{"compound": "GaAlGeO5", "space_group": "Pc", "method": "HSEsol", "calculated band gap [eV]": 4.6}
{"compound": "YTaMo3W", "space_group": "R3m", "method": "r2SCAN", "calculated band gap [eV]": 0.0}
{"compound": "Ge2Si", "space_group": "Imma", "method": "HSE06@PBE", "calculated band gap [eV]": 1.0}
{"compound": "ferroelectric LiNbO3", "space_group": "R3c", "method": "LDA", "calculated band gap [eV]": 3.4, "measured": "optical gap = 3.8 eV (single crystal, onset of fundamental absorption, approximate)"}